Co2MoB4 in Immm by PBEsol + Boltzmann transport (remark: the same calculation in r2SCAN missed its lab check) -> ρ_a(673 K), phonon-limited 27.4 uOhm cm, b-axis phonon-limited resistivity at 673 K 24.5 uOhm cm, ρ_ph along the c axis at 673 K 38.6 uOhm cm, phonon-limited electrical resistivity at 673 K, averaged over directions 29.1 uOhm cm
Sn4AuNi2 in R-3m by RPBE + Boltzmann transport (remark: the same calculation in r2SCAN missed its lab check) -> ρ_a(673 K), phonon-limited 25.2 uOhm cm, ρ_ph along the c axis at 673 K 52.6 uOhm cm, phonon-limited electrical resistivity at 673 K, averaged over directions 30.5 uOhm cm
In4NiCa in Cmcm by r2SCAN with spin–orbit coupling + Boltzmann transport (remark: the same calculation in r2SCAN missed its lab check) -> ρ_a(673 K), phonon-limited 23.2 uOhm cm, b-axis phonon-limited resistivity at 673 K 51.1 uOhm cm, ρ_ph along the c axis at 673 K 37.5 uOhm cm, phonon-limited electrical resistivity at 673 K, averaged over directions 33.6 uOhm cm